DFT results

Task: estimate the DFT-r2SCAN result for a dilute Re dopant in tetragonal HfTa2N (P4/nmm, tetragonal).
Answer: heat of solution of Re -0.90 eV, heat of solution of Re at saturation 0.32 eV and change of volume by one atom of Re -4.4 Å³

Q: What does DFT-r2SCAN give for a dilute Re dopant in orthorhombic ScHf3N (Pmn21, orthorhombic)?
A: The heat of solution of Re is 0.96 eV, the heat of solution of Re at saturation is 1.84 eV and the change of volume by one atom of Re is -10.1 Å³.